Calculated properties

Compound  Symmetry  System  Functional  Remark  Theoretical band gap [eV]
Sc3GeTe2  No. 15  (010) surface, 6.0 Å slab  SOGGA  -  0.0
BaMo2F8  No. 71  -  HSE06  not the ground state  3.5